Simulation summary

Compound; Symmetry; Theory; Remark; Heat of formation [eV atom⁻¹]; lab value
Bi2Al4O9; Pbam; DFT-r2SCAN; -; -2.71; -
MgCrO4; I41/amd; AM05; doubtful: it includes the strain energy of another functional's geometry; -2.13; MgCrO4 (phase not stated): formation enthalpy = -321.1 kcal/mol (298 K)